vdW-DF-C09 predicts that Mg2CdGeS4 (Cm) (+1% biaxial strain in the (001) plane) has a density of states within about 0.2 eV of the Fermi energy of 0.016 states/eV per atom.
DFT-HSE06 gives CrMg6 (Fm-3m) (remark: not the ground state) a density of states within about 0.2 eV of the Fermi energy of 0.315 states/eV per atom and a maximum site-projected spin moment of 3.989 μB.
optB88-vdW predicts that orthorhombic Cu6SiGe (Pmm2) (uniaxially strained by -1% along [100]) has a density of states within about 0.2 eV of the Fermi energy of 0.267 states/eV per atom.
r²SCAN+rVV10 predicts that tetragonal Cu2NiSn (P4/mmm) (-4.5% uniaxial deformation along [110], cell otherwise fixed) has a density of states within about 0.2 eV of the Fermi energy of 0.384 states/eV per atom, an avg. Fermi velocity v_F of 7.870 10⁵ m/s, a total energy per atom referenced to zero strain of 25.78 meV per atom and a σ_uniaxial (tensile > 0) of -15.22 GPa.